Simulation summary

UCuGa (P63/mmc), (10-10) surface, 11.9 Å film by DFT (LDA) => magnetic moment 0.7 μB/atom
TaMnRh6 (P4/mmm) by DFT (LDA) => magnetic moment 0.3 μB/atom
Sn2MnTe4 (C2/m), (110) surface, 11.7 Å film by DFT (PBEsol) => magnetic moment 0.5 μB/atom
iron monostannide, slab model of the (10-11) surface, approx. thickness 8 Å, Pb instead of the outermost Sn by DFT (PBEsol) => magnetic moment 1.1 μB/atom